3C-SiC (space group F-43m), B on Si's site next to a vacancy of Si, 3C polytype, charge -1, spin 1, about Cs symmetry, nucleus: B with 4 C at 1.66 to 1.79 Å, part of the defect, 4.96 Å from the atom with the most spin / PBEsol on HSE06 geometries (remark: the ground state is unsure; may be spin-contaminated; the sign means little, as η is near 1) / nuclear quadrupole coupling constant of ¹¹B -0.58 MHz
c-boron nitride, Mn-on-B substitution (MnB), charge +1, spin 1/2, about D2d symmetry, nucleus: B with 4 N at 1.56 to 1.57 Å, 3.62 Å from the atom with the most spin, mean of 4 alike / HSE / nuclear quadrupole coupling constant of ¹¹B -0.12 MHz / Voronoi spin population of the atom 0.000 electrons